K2NaZnF6 in Fm-3m, No. 225; GGA-PBEsol; shear modulus (Hill average) 19.62 GPa; Young's modulus (Hill average) 51.35 GPa; elastic constant C11 82.49 GPa; elastic constant C12 25.91 GPa; elastic constant C44 15.30 GPa; Poisson's ratio (Hill average) 0.309
Li4SSe in R-3m, No. 166; PET-OMAD-S+D3(BJ) (machine-learned potential); shear modulus (Hill average) 31.18 GPa; Young's modulus (Hill average) 74.63 GPa; elastic constant C11 83.37 GPa; elastic constant C12 20.24 GPa; elastic constant C13 19.11 GPa; elastic constant C33 85.81 GPa
K2CdZrO4 in I-4, No. 82; MACE-MPA-0 (machine-learned potential) (remark: doubtful: it relaxed to a cell whose proportions differ from the given one's by over 8%); shear modulus (Hill average) 8.57 GPa; Young's modulus (Hill average) 23.03 GPa; elastic constant C11 71.87 GPa; elastic constant C12 26.86 GPa; elastic constant C13 31.85 GPa; elastic constant C33 22.25 GPa
MgAg2ZrSe4 in I-42m, No. 121; GGA-PBEsol; shear modulus (Hill average) 7.68 GPa; Young's modulus (Hill average) 21.98 GPa; elastic constant C11 62.52 GPa; elastic constant C12 54.39 GPa; elastic constant C13 47.44 GPa